First-principles data

Crystal, Symmetry, Theory, Result
La2ScN3, P3, r2SCAN, density 6.13 g/cm^3; energy relative to the most stable decomposition products 87 meV per atom; cohesion energy 6.04 eV per atom
PbSnSe3, P21/m, r2SCAN+rVV10, density 6.37 g/cm^3; energy relative to the most stable decomposition products 60 meV per atom; cohesion energy 3.41 eV per atom
Y5Bi3, P63/mcm, r2SCAN+rVV10, density 7.73 g/cm^3; energy relative to the most stable decomposition products -11 meV per atom; cohesion energy 4.56 eV per atom; density of states at the Fermi energy 0.61 per eV per atom
NiAgZnBi2, P1, r2SCAN+rVV10, density 9.88 g/cm^3; energy relative to the most stable decomposition products 75 meV per atom; cohesion energy 3.00 eV per atom; density of states at the Fermi energy 0.38 per eV per atom
Fe6Al9Ge, P4mm, r2SCAN, density 5.38 g/cm^3; energy relative to the most stable decomposition products 56 meV per atom; cohesion energy 4.19 eV per atom; density of states at the Fermi energy 0.27 per eV per atom
LaHfFe2, Pmm2, r2SCAN, density 8.82 g/cm^3; energy relative to the most stable decomposition products 217 meV per atom; cohesion energy 4.88 eV per atom; density of states at the Fermi energy 0.70 per eV per atom
MnCuZnP2, Pnma, r2SCAN+rVV10, density 5.28 g/cm^3; energy relative to the most stable decomposition products 99 meV per atom; cohesion energy 3.53 eV per atom; density of states at the Fermi energy 0.31 per eV per atom
AlNb3O6, P63/mcm, r2SCAN, density 6.11 g/cm^3; energy relative to the most stable decomposition products 54 meV per atom; cohesion energy 6.71 eV per atom